Calculated properties

## ZnInGaTe2Se2 in C2
r2SCAN+rVV10 shifted to the HSE06 gap results
refractive index at long wavelengths: 2.78
electronic permittivity: 7.70
refractive index at 589 nm: 3.19
birefringence at long wavelengths: 0.066
birefringence at 589 nm: 0.088
onset of direct absorption at 1 per μm: 2.01 eV

## Sr2GeS4 in No. 40
r2SCAN+rVV10 results
bulk over shear modulus: 1.91
longitudinal sound speed: 4.39 km/s
transverse sound speed: 2.44 km/s
mean sound speed: 2.72 km/s
Debye temperature: 275 K
minimum lattice thermal conductivity: 0.60 W/(m K)

## (H3O)2UF6 in No. 12
r2SCAN+rVV10 results
other spins edge below the valence band top: 4.44 eV
other spins edge above the conduction band bottom: 0.60 eV

## Ta3TeBr7 in No. 8
r2SCAN+rVV10 results
mean electron effective mass: 2.90 m_e

## Ni9GeAs2 in No. 123
r²SCAN results
plasma frequency: 3.13 eV
rms Fermi velocity: 2.43 ×10⁵ m/s
resistivity times mean free path: 13.4 ×10⁻¹⁶ Ω m²
lowest plasma frequency: 2.63 eV
highest plasma frequency: 3.35 eV
resistivity times mean free path along best axis: 11.4 ×10⁻¹⁶ Ω m²

## CaTi2O4 in Pmmn
r2SCAN+U results
nearest neighbours (Ti–O): 1.94 Å
nearest neighbours (Ca–O): 2.32 Å

## TiTaW in P3m1
r²SCAN results
nearest neighbours (Ta–W): 2.75 Å
nearest neighbours (Ti–W): 2.76 Å

## Ca3ScTa3N8 in No. 166
r²SCAN results
mean Bader basin volume (Ca): 11.8 Å³
mean Bader basin volume (Sc): 8.2 Å³
mean Bader basin volume (Ta): 10.0 Å³
mean Bader basin volume (N): 14.8 Å³

## Li8AuCd3 in No. 8
r²SCAN results
states at Fermi level with spin-orbit coupling: 0.35 per eV per atom

## Co3RuIr3 in No. 176
r²SCAN results
largest spin moment within a sphere: 2.00 μB

## LaTiSi in P4/nmm
r²SCAN results
remark: With all its spins parallel, the crystal lies 26 meV per spin above this order in r2SCAN, which is far more than in the model. So its spins don't follow the model, and none of these values can be relied on
Curie Weiss temperature: 308 K

## MgZrPd6 in No. 123
r²SCAN results
field gradient Vzz (Mg): 0.25 ×10²¹ V/m²
field gradient's asymmetry (Mg): 0.00
quadrupole coupling size (Mg): 1.21 MHz
highest NQR line (Mg): 0.363 MHz
field gradient Vzz (Zr): -2.66 ×10²¹ V/m²
field gradient's asymmetry (Zr): 0.00

## La7RhCl12 in No. 148
r2SCAN+rVV10 results
field gradient Vzz (Rh): 0.52 ×10²¹ V/m²
field gradient's asymmetry (Rh): 0.00

## C14H14MnN2O5S2 in No. 15
r2SCAN+rVV10 results
energy above hull: 196 meV/atom
cohesive energy: 4.93 eV/atom
density: 1.78 g/cm³

## C5H6AgClN2O4 in P-1
r2SCAN+rVV10 results
bulk over shear modulus: 3.01
longitudinal sound speed: 3.40 km/s
transverse sound speed: 1.63 km/s
mean sound speed: 1.83 km/s
Debye temperature: 248 K
minimum lattice thermal conductivity: 0.76 W/(m K)

## SrPdPt4 in No. 187
r²SCAN results
volume: 18.6 Å³/atom

## FeSi2 in P4/mmm
r²SCAN results
unscreened plasma energy of free electrons: 2.76 eV
least unscreened plasma energy over polarisations: 2.59 eV
sunlight absorbed by an opaque piece: 57 %
daylight through a 10 nm film: 26 %
mean interband ε2 from 800 to 2500 nm: 14

## Y4CS3 in No. 65
r²SCAN results
absorption of a small sphere in water (400 to 700 nm): 21 μm²/μm³
absorption of a small sphere in water (700 to 1350 nm): 21 μm²/μm³

## HfPt6In in No. 123
r²SCAN results
field gradient Vzz (Hf): -1.66 ×10²¹ V/m²
field gradient's asymmetry (Hf): 0.00
quadrupole coupling size (Hf): 135 MHz
highest NQR line (Hf): 28.9 MHz
field gradient Vzz (In): 1.83 ×10²¹ V/m²
field gradient's asymmetry (In): 0.00

## YRu2SiP in No. 107
r²SCAN results
electrons per atom (filled shells, Y 4d): 2.0
band centre from the Fermi level (filled shells, Y 4d): -2.97 eV
electrons per atom (filled shells, Ru 4d): 7.4
band centre from the Fermi level (filled shells, Ru 4d): -2.85 eV
electrons per atom (filled shells, Si 3p): 2.7
band centre from the Fermi level (filled shells, Si 3p): -4.04 eV

## MgHgSn2P4 in No. 82
r2SCAN+rVV10 results
bulk modulus: 66 GPa

## robinsonite (Pb4Sb6S13)
r2SCAN+rVV10 shifted to the HSE06 gap results
refractive index at long wavelengths: 3.49
electronic permittivity: 12.2
refractive index at 589 nm: 4.44
birefringence at long wavelengths: 0.553
birefringence at 589 nm: 1.473
onset of direct absorption at 1 per μm: 1.63 eV

## Ba4In2Te2S5 in No. 127
r2SCAN+rVV10 results
electron mass (in the ab plane): 3.1 m_e
electron mass (along c): 2.2 m_e

## CuFeAsO6 in No. 15
r2SCAN+U results
energy above hull: 137 meV/atom
density: 5.47 g/cm³